Simulation summary

ωB97M-V/SMD//B3LYP-D4 run on first transition state of Al-N bond breaking in the aqueous etching of AlN by HBr (modeled with the Al(OH)₂(H₂O)-NHAl(OH)₂(H₂O) cluster), 3 further explicit waters, etchant at 1 mol/L, its parts already together, a path on which the metal first binds the new group; at this point: Al-Br forms finished: bond order (Wiberg) of the Al–N linkage to the departing fragment = 0.43, intrinsic atomic orbital partial charge on the central aluminum atom = 1.39 e, IAO charge on the leaving N = -1.05 e, Al-Br WBO (bond being formed) = 0.34